At the HSE06 level, the Ir_Ga defect in zinc blende gallium arsenide (F4̄3m, no. 216) (charge +1, spin 1/2, about C3v symmetry, nucleus: As with 4 Ga at 2.45 to 2.46 Å, 6.14 Å from the atom with the most spin, mean of 3 alike) (remark: sensitive to the k-mesh) shows a quadrupole coupling constant e²qQ/h of ⁷⁵As of 13.8 MHz, a quadrupolar asymmetry parameter η_Q of 0.00, a Voronoi atomic spin population ρ of 0.016 electrons, a l = 0 projected spin population in the atom's PAW sphere of 0.002 electrons and a site-projected net spin of p character (PAW sphere) of 0.008 electrons.